First-principles data

| Compound | Space group | Functional | Result |
|---|---|---|---|
| Cs₂LiGeBr₅ | Cmc2₁, No. 36 | r2SCAN+rVV10 | energy above the convex hull 46 meV atom⁻¹; cohesive energy per atom 3.11 eV per atom; crystal density 3.98 g/cm^3 |
| La₂AgAl₇ | P4mm, No. 99 | r2SCAN meta-GGA | ε_2^inter(0.5 eV) 103; ε_2^inter(0.75 eV) 51; ε_2^inter(1 eV) 52; ε_2^inter(1.25 eV) 41; ε_2^inter(1.5 eV) 32; ε_2^inter(2 eV) 28 |
| Cu₄Se₅S | Pmmn, No. 59 | r2SCAN meta-GGA | partial DOS of Cu 3d states at E_F per eV and Cu atom 0.48; partial DOS of Se 4p states at E_F per eV and Se atom 0.70; partial DOS of S 3p states at E_F per eV and S atom 0.70 |
| CsRbCd2F6 | P4/mmm | r2SCAN meta-GGA | energy above the convex hull 0.0 meV atom⁻¹; cohesive energy per atom 3.61 eV per atom; crystal density 5.27 g/cm^3 |
| Y₃Pt₂Zn₉ | Immm, No. 71 | r2SCAN meta-GGA | ε_2^inter(0.5 eV) 101; ε_2^inter(0.75 eV) 62; ε_2^inter(1 eV) 47; ε_2^inter(1.25 eV) 37; ε_2^inter(1.5 eV) 25; ε_2^inter(2 eV) 15 |
| Li₂HfZrRh₂Ge₂ | P4̄m2, No. 115 | r2SCAN meta-GGA | ΔE(VB1–VB2) 0.00 eV |
| Sc7C2Sb3 | Cmmm | r2SCAN meta-GGA | per-atom electron population of the occupied Sb(5p) states 3.9; band center ε_5p − E_F of occupied Sb states -3.60 eV |
| Pd₈AgAs₂ | C2/m, No. 12 | r2SCAN meta-GGA | average net Bader charge per Pd atom -0.08 e; average net Bader charge per Ag atom 0.09 e; average net Bader charge per As atom 0.26 e |
| MgRh₂P₂ | I4/mmm, No. 139 | r2SCAN meta-GGA | unscreened free-electron (Drude) plasma energy 2.51 eV; smallest principal value of unscreened ħω_p 2.24 eV; lowest plasmon frequency 3.22 eV; transparency window width above the plasmon energy 0.00 eV; solar absorptivity of the opaque material 49 %; visible transmittance T_vis at a film thickness of 10 nm 26 % |
| Nb₆Al₇ | R3̄m, No. 166 | r2SCAN meta-GGA | ρλ product along the least favorable axis 16.2 ×10⁻¹⁶ Ω m² |
| Li₁₃P₄N₁₀Cl₃ | Fm3̄m, No. 225 | r2SCAN with spin–orbit coupling | valence-band spin-splitting energy 0.00 meV; valence-band spin-splitting constant 0.00 eV Å; SOC-induced conduction-band spin splitting 0.00 meV; SOC-induced spin-splitting parameter α (conduction band) 0.00 eV Å |
| Li₅IrO₆ | C2/m, No. 12 | r2SCAN meta-GGA | atomic volume 8.5 A^3/atom |
| NbRhSn | F-43m | r2SCAN meta-GGA | per-atom electron population of the occupied Nb(4d) states 4.1; band center ε_4d − E_VBM of occupied Nb states -1.84 eV; per-atom electron population of the occupied Rh(4d) states 8.3; band center ε_4d − E_VBM of occupied Rh states -2.82 eV; per-atom electron population of the occupied Sn(5s) states 1.3; band center ε_5s − E_VBM of occupied Sn states -7.56 eV |
| silver indium selenide (AgInSe₂) | P3m1, No. 156 | r2SCAN+rVV10 | shortest In–Se distance 2.51 Å; shortest Ag–Se distance 2.56 Å |
| Au2Zn4Sn | P42/mnm | r2SCAN meta-GGA | mean Au Bader volume 22.7 Å^3; mean Zn Bader volume 14.1 Å^3; mean Sn Bader volume 23.6 Å^3 |
| Ti₂MoRu | P4/mmm, No. 123 | r2SCAN meta-GGA | atomic volume 15.0 A^3/atom |